First-principles data

Q: What does r2SCAN with HSE06 band edges give for the point defect O$_{As}$ in cubic gallium arsenide (under the most favourable growth conditions for the dopant, Δμ_O = -3.54 eV and Δμ_As = -0.9 eV relative to the elemental phases) (remark: not checked against measurements)?
A: The formation energy E$_{f}$ of the defect with charge +1 for a Fermi level at the top of the valence band is 1.67 eV, the formation energy E$_{f}$ of the defect with charge 0 for a Fermi level at the top of the valence band is 2.53 eV, the formation energy E$_{f}$ of the defect with charge -1 for a Fermi level at the top of the valence band is 3.46 eV, the formation energy E$_{f}$ of the defect with charge -2 for a Fermi level at the top of the valence band is 5.12 eV, the formation energy E$_{f}$ of the defect with charge -3 for a Fermi level at the top of the valence band is 6.79 eV and the defect formation energy E^f for a mid-gap Fermi level is 2.34 eV.

Task: estimate the r2SCAN with HSE06 band edges + a polaron self-interaction correction result for the point defect Mg$_{Ti}$ in tetragonal barium titanate in #99 (under the most favourable growth conditions for the dopant, Δμ_Mg = -4.85 eV and Δμ_Ti = -8.88 eV relative to the elemental phases) (remark: the perfect host is probably unstable at 0 K; not checked against measurements).
Answer: formation energy E$_{f}$ of the defect with charge -1 for a Fermi level at the top of the valence band 2.63 eV

Q: What does r2SCAN with HSE06 band edges give for Mo on Ga's site in β-Ga2O3 in C2/m (on the 4i site with 4 O neighbours at a mean 1.85 Å, in the growth that favours it most, with chemical potentials relative to the elements of -0.08 eV for Mo and -0.52 eV for Ga) (remark: an unsure finite-size correction; not checked against measurements)?
A: The formation energy E$_{f}$ of the defect with charge +3 for a Fermi level at the top of the valence band is -5.95 eV.

Task: estimate the r2SCAN with HSE06 band edges result for interstitial Mn in 3C-SiC in F-43m (in the growth that favours it most, with chemical potentials relative to the elements of -0.39 eV for Mn) (remark: a lower state may be missing; an unsure finite-size correction; not checked against measurements).
Answer: formation energy E$_{f}$ of the defect with charge +4 for a Fermi level at the top of the valence band 3.49 eV and formation energy E$_{f}$ of the defect with charge +3 for a Fermi level at the top of the valence band 2.73 eV

Q: What does r2SCAN with HSE06 band edges give for interstitial Pt in ZrO2 in P42/nmc (in the growth that favours it most, with chemical potentials relative to the elements of 0 eV for Pt) (remark: a lower state may be missing; an unsure finite-size correction; not checked against measurements)?
A: The formation energy E$_{f}$ of the defect with charge +5 for a Fermi level at the top of the valence band is -6.50 eV, the formation energy E$_{f}$ of the defect with charge +4 for a Fermi level at the top of the valence band is -5.26 eV and the formation energy E$_{f}$ of the defect with charge +3 for a Fermi level at the top of the valence band is -2.43 eV.

Q: What does r2SCAN with HSE06 band edges give for the point defect N$_{O}$ in HZO (HfZrO$_{4}$) in #2 (ordered alloy, host site 2i (neighbors: 1 × Hf, 2 × Zr, 1 × O, ⟨d⟩ = 2.20 Å), growth limit of lowest defect formation energy, μ − μ(element) = -1.03 eV for N and -4.13 eV for O) (remark: not checked against measurements)?
A: The formation energy E$_{f}$ of the defect with charge +3 for a Fermi level at the top of the valence band is -2.15 eV, the formation energy E$_{f}$ of the defect with charge +2 for a Fermi level at the top of the valence band is -0.96 eV, the formation energy E$_{f}$ of the defect with charge +1 for a Fermi level at the top of the valence band is 0.79 eV, the formation energy E$_{f}$ of the defect with charge 0 for a Fermi level at the top of the valence band is 2.42 eV, the formation energy E$_{f}$ of the defect with charge -1 for a Fermi level at the top of the valence band is 4.47 eV and the defect formation energy E^f for a mid-gap Fermi level is 1.78 eV.

Task: estimate the r2SCAN with HSE06 band edges result for the point defect Ti$_{i}$ in CuAu-ordered GaAlAs$_{2}$ in #115 (ordered phase of the alloy, optimal growth conditions for incorporation, Ti chemical potential -1.32 eV relative to its elemental reference) (remark: a lower state may be missing; not checked against measurements).
Answer: formation energy E$_{f}$ of the defect with charge +2 for a Fermi level at the top of the valence band 1.18 eV, formation energy E$_{f}$ of the defect with charge +1 for a Fermi level at the top of the valence band 1.73 eV and defect formation energy E^f for a mid-gap Fermi level 2.66 eV

Task: estimate the HSE06 result for the point defect Sb$_{P}$ in cubic aluminum phosphide (each chemical potential set to the energy per atom of the pure element) (remark: not converged with the cell's size; not checked against measurements).
Answer: formation energy E$_{f}$ of the defect with charge +1 for a Fermi level at the top of the valence band 1.36 eV

Q: What does r2SCAN+rVV10 with HSE06 band edges give for O on Se's site in wurtzite CdSe in P63mc (in the growth that favours it most, with chemical potentials relative to the elements of -2.63 eV for O and -1.45 eV for Se) (remark: not checked against measurements)?
A: The formation energy E$_{f}$ of the defect with charge 0 for a Fermi level at the top of the valence band is 0.79 eV and the defect formation energy E^f for a mid-gap Fermi level is 0.79 eV.

Task: estimate the r2SCAN with HSE06 band edges + a hydrogenic model with r2SCAN's band mass result for the point defect Si$_{Zn}$ in indium gallium zinc oxide (ZnInGaO$_{4}$) in #160 (under the most favourable growth conditions for the dopant, Δμ_Si = -3.15 eV and Δμ_Zn = -0.21 eV relative to the elemental phases) (remark: not checked against measurements).
Answer: formation energy E$_{f}$ of the defect with charge +1 for a Fermi level at the top of the valence band -2.29 eV and formation energy E$_{f}$ of the defect with charge 0 for a Fermi level at the top of the valence band 0.70 eV

Q: What does r2SCAN with HSE06 band edges give for the point defect Ni$_{Al}$ in YAG garnet (substitutional 16a site bonded to 6 O, mean bond length at the site 1.92 Å, chemical-potential limit that minimises the formation energy, μ_Ni − μ_Ni(elemental) = -1.31 eV, μ_Al − μ_Al(elemental) = -6.84 eV) (remark: an unsure finite-size correction; not checked against measurements)?
A: The formation energy E$_{f}$ of the defect with charge -3 for a Fermi level at the top of the valence band is 16.76 eV.

Q: What does r2SCAN with HSE06 band edges give for Sb on Zr's site in Pb2ZrTiO6 in R3m (in the growth that favours it most, with chemical potentials relative to the elements of -0.06 eV for Sb and -6.37 eV for Zr) (remark: not checked against measurements)?
A: The formation energy E$_{f}$ of the defect with charge +1 for a Fermi level at the top of the valence band is -1.90 eV and the defect formation energy E^f for a mid-gap Fermi level is 0.04 eV.

Task: estimate the r2SCAN+rVV10 with HSE06 band edges result for the point defect Ge$_{Hf}$ in 1T-hafnium disulfide in #164 (under the most favourable growth conditions for the dopant, Δμ_Ge = 0 eV and Δμ_Hf = -4.21 eV relative to the elemental phases) (remark: not checked against measurements).
Answer: formation energy E$_{f}$ of the defect with charge +2 for a Fermi level at the top of the valence band 1.02 eV, formation energy E$_{f}$ of the defect with charge 0 for a Fermi level at the top of the valence band 1.09 eV, formation energy E$_{f}$ of the defect with charge -1 for a Fermi level at the top of the valence band 2.20 eV, formation energy E$_{f}$ of the defect with charge -2 for a Fermi level at the top of the valence band 3.38 eV and defect formation energy E^f for a mid-gap Fermi level 1.09 eV

Task: estimate the r2SCAN+rVV10 with HSE06 band edges result for the point defect Pd$_{i}$ in zinc-blende indium phosphide in #216 (dopant-favourable growth limit, μ_Pd − μ_Pd(elemental) = -0.83 eV) (remark: a lower state may be missing; not checked against measurements).
Answer: formation energy E$_{f}$ of the defect with charge +1 for a Fermi level at the top of the valence band 1.38 eV, formation energy E$_{f}$ of the defect with charge 0 for a Fermi level at the top of the valence band 1.64 eV and defect formation energy E^f for a mid-gap Fermi level 1.64 eV

Q: What does r2SCAN with HSE06 band edges give for the point defect Y$_{Si}$ in zinc-blende GeSi in #216 (under the most favourable growth conditions for the dopant, Δμ_Y = -2.07 eV and Δμ_Si = 0 eV relative to the elemental phases) (remark: not converged with the cell's size; not checked against measurements)?
A: The formation energy E$_{f}$ of the defect with charge +1 for a Fermi level at the top of the valence band is 3.59 eV, the formation energy E$_{f}$ of the defect with charge 0 for a Fermi level at the top of the valence band is 3.89 eV, the formation energy E$_{f}$ of the defect with charge -1 for a Fermi level at the top of the valence band is 4.33 eV and the defect formation energy E^f for a mid-gap Fermi level is 3.79 eV.

Task: estimate the r2SCAN with HSE06 band edges result for the point defect S$_{C}$ in carbon (C) in #227 (under the most favourable growth conditions for the dopant, Δμ_S = 0 eV and Δμ_C = 0.12 eV relative to the elemental phases) (remark: the defect may not keep this charge in a larger cell; not checked against measurements).
Answer: formation energy E$_{f}$ of the defect with charge -2 for a Fermi level at the top of the valence band 22.24 eV

Q: What does r2SCAN+rVV10 with HSE06 band edges give for Ir on W's site in 2H-WS2 in P63/mmc (in the growth that favours it most, with chemical potentials relative to the elements of -0.39 eV for Ir and -1.54 eV for W) (remark: not checked against measurements)?
A: The formation energy E$_{f}$ of the defect with charge +1 for a Fermi level at the top of the valence band is 2.71 eV, the formation energy E$_{f}$ of the defect with charge 0 for a Fermi level at the top of the valence band is 3.08 eV, the formation energy E$_{f}$ of the defect with charge -1 for a Fermi level at the top of the valence band is 3.90 eV and the defect formation energy E^f for a mid-gap Fermi level is 3.08 eV.

Task: estimate the r2SCAN with HSE06 band edges result for Er on Ge's site in diamond-cubic Ge in Fd-3m (with chemical potentials relative to the elements of 0 eV for Er and 0 eV for Ge) (remark: an unsure finite-size correction; the guest's 4f shell is frozen; not checked against measurements).
Answer: formation energy E$_{f}$ of the defect with charge -1 for a Fermi level at the top of the valence band 1.67 eV, formation energy E$_{f}$ of the defect with charge -2 for a Fermi level at the top of the valence band 2.81 eV and defect formation energy E^f for a mid-gap Fermi level 1.29 eV

Task: estimate the r2SCAN with HSE06 band edges result for the point defect Ta$_{i}$ in cubic boron phosphide (dopant-favourable growth limit, μ_Ta − μ_Ta(elemental) = -1.48 eV) (remark: a lower state may be missing; not checked against measurements).
Answer: formation energy E$_{f}$ of the defect with charge +2 for a Fermi level at the top of the valence band 7.22 eV, formation energy E$_{f}$ of the defect with charge +1 for a Fermi level at the top of the valence band 7.41 eV, formation energy E$_{f}$ of the defect with charge 0 for a Fermi level at the top of the valence band 8.63 eV, formation energy E$_{f}$ of the defect with charge -1 for a Fermi level at the top of the valence band 10.21 eV and defect formation energy E^f for a mid-gap Fermi level 8.39 eV

Q: What does r2SCAN with HSE06 band edges give for the point defect Sn$_{Zn}$ in zinc-blende ZnSe (under the most favourable growth conditions for the dopant, Δμ_Sn = -0.54 eV and Δμ_Zn = -1.33 eV relative to the elemental phases) (remark: not checked against measurements)?
A: The formation energy E$_{f}$ of the defect with charge +2 for a Fermi level at the top of the valence band is -0.98 eV, the formation energy E$_{f}$ of the defect with charge +1 for a Fermi level at the top of the valence band is 0.11 eV, the formation energy E$_{f}$ of the defect with charge 0 for a Fermi level at the top of the valence band is 1.61 eV, the formation energy E$_{f}$ of the defect with charge -1 for a Fermi level at the top of the valence band is 4.77 eV and the defect formation energy E^f for a mid-gap Fermi level is 1.32 eV.

Task: estimate the r2SCAN with HSE06 band edges result for the point defect Au$_{i}$ in B-tantalum pentoxide (dopant-favourable growth limit, μ_Au − μ_Au(elemental) = 0 eV) (remark: a lower state may be missing; not checked against measurements).
Answer: formation energy E$_{f}$ of the defect with charge +3 for a Fermi level at the top of the valence band -2.92 eV, formation energy E$_{f}$ of the defect with charge +2 for a Fermi level at the top of the valence band -0.92 eV, formation energy E$_{f}$ of the defect with charge +1 for a Fermi level at the top of the valence band 0.58 eV and defect formation energy E^f for a mid-gap Fermi level 2.95 eV

Q: What does r2SCAN with HSE06 band edges give for La on Hf's site in HfSiO4 in I41/amd (in the growth that favours it most, with chemical potentials relative to the elements of -8.46 eV for La and -9.45 eV for Hf) (remark: not checked against measurements)?
A: The formation energy E$_{f}$ of the defect with charge -1 for a Fermi level at the top of the valence band is 4.47 eV and the defect formation energy E^f for a mid-gap Fermi level is 0.85 eV.

Task: estimate the r2SCAN with HSE06 band edges result for Pt on Cu's site in Cu2O in Pn-3m (in the growth that favours it most, with chemical potentials relative to the elements of -0.71 eV for Pt and 0 eV for Cu) (remark: not converged with the cell's size; not checked against measurements).
Answer: formation energy E$_{f}$ of the defect with charge +1 for a Fermi level at the top of the valence band 0.85 eV

Task: estimate the r2SCAN+rVV10 with HSE06 band edges result for interstitial Cu in In3AlAs4 in P-43m (an ordered alloy, in the growth that favours it most, with chemical potentials relative to the elements of 0 eV for Cu) (remark: a lower state may be missing; not checked against measurements).
Answer: formation energy E$_{f}$ of the defect with charge +1 for a Fermi level at the top of the valence band 0.45 eV and defect formation energy E^f for a mid-gap Fermi level 0.97 eV

Task: estimate the HSE06 result for the point defect Ta$_{i}$ in rutile tin dioxide (each chemical potential set to the energy per atom of the pure element) (remark: a lower state may be missing; a hybrid suits this metal reservoir poorly; not checked against measurements).
Answer: formation energy E$_{f}$ of the defect with charge +3 for a Fermi level at the top of the valence band -6.64 eV

Task: estimate the r2SCAN with HSE06 band edges result for Ru on Y's site in rhombohedral YOF in R-3m (in the growth that favours it most, with chemical potentials relative to the elements of 0 eV for Ru and -7.19 eV for Y) (remark: not checked against measurements).
Answer: formation energy E$_{f}$ of the defect with charge -3 for a Fermi level at the top of the valence band 16.15 eV and defect formation energy E^f for a mid-gap Fermi level 2.72 eV

Task: estimate the r2SCAN+rVV10 with HSE06 band edges result for Br on Se's site in cristobalite-like GeSe2 in I-42d (in the growth that favours it most, with chemical potentials relative to the elements of -1.08 eV for Br and -0.42 eV for Se) (remark: not checked against measurements).
Answer: formation energy E$_{f}$ of the defect with charge +1 for a Fermi level at the top of the valence band 0.03 eV, formation energy E$_{f}$ of the defect with charge 0 for a Fermi level at the top of the valence band 1.40 eV, formation energy E$_{f}$ of the defect with charge -1 for a Fermi level at the top of the valence band 2.73 eV and defect formation energy E^f for a mid-gap Fermi level 1.21 eV

Q: What does r2SCAN with HSE06 band edges give for the point defect W$_{Ta}$ in ferroelectric lithium tantalate (under the most favourable growth conditions for the dopant, Δμ_W = 0 eV and Δμ_Ta = -3.1 eV relative to the elemental phases) (remark: not checked against measurements)?
A: The formation energy E$_{f}$ of the defect with charge +1 for a Fermi level at the top of the valence band is -3.64 eV, the formation energy E$_{f}$ of the defect with charge 0 for a Fermi level at the top of the valence band is 0.56 eV, the formation energy E$_{f}$ of the defect with charge -1 for a Fermi level at the top of the valence band is 5.00 eV, the formation energy E$_{f}$ of the defect with charge -2 for a Fermi level at the top of the valence band is 9.66 eV and the defect formation energy E^f for a mid-gap Fermi level is -0.92 eV.

Q: What does r2SCAN with HSE06 band edges give for the point defect Cr$_{i}$ in monoclinic hafnium oxide (dopant-favourable growth limit, μ_Cr − μ_Cr(elemental) = 0 eV) (remark: a lower state may be missing; an unsure finite-size correction; not checked against measurements)?
A: The formation energy E$_{f}$ of the defect with charge +5 for a Fermi level at the top of the valence band is -7.34 eV, the formation energy E$_{f}$ of the defect with charge +4 for a Fermi level at the top of the valence band is -7.17 eV and the formation energy E$_{f}$ of the defect with charge +3 for a Fermi level at the top of the valence band is -6.33 eV.

Task: estimate the r2SCAN+rVV10 with HSE06 band edges result for the point defect Ag$_{Mo}$ in 2H-molybdenum disulfide in #194 (under the most favourable growth conditions for the dopant, Δμ_Ag = -0.12 eV and Δμ_Mo = -2.82 eV relative to the elemental phases) (remark: the defect may not keep this charge in a larger cell; an unsure finite-size correction; not checked against measurements).
Answer: formation energy E$_{f}$ of the defect with charge -5 for a Fermi level at the top of the valence band 11.42 eV

Q: What does r2SCAN+rVV10 with HSE06 band edges give for the point defect Ag$_{In}$ in zinc-blende indium arsenide in #216 (under the most favourable growth conditions for the dopant, Δμ_Ag = 0 eV and Δμ_In = -0.72 eV relative to the elemental phases) (remark: not checked against measurements)?
A: The formation energy E$_{f}$ of the defect with charge 0 for a Fermi level at the top of the valence band is 1.93 eV, the formation energy E$_{f}$ of the defect with charge -1 for a Fermi level at the top of the valence band is 2.10 eV and the defect formation energy E^f for a mid-gap Fermi level is 1.89 eV.

Task: estimate the r2SCAN with HSE06 band edges result for the point defect As$_{i}$ in tetragonal lead titanate in #99 (dopant-favourable growth limit, μ_As − μ_As(elemental) = 0 eV) (remark: a lower state may be missing; an unsure finite-size correction; not checked against measurements).
Answer: formation energy E$_{f}$ of the defect with charge +5 for a Fermi level at the top of the valence band -2.93 eV and formation energy E$_{f}$ of the defect with charge +4 for a Fermi level at the top of the valence band -2.05 eV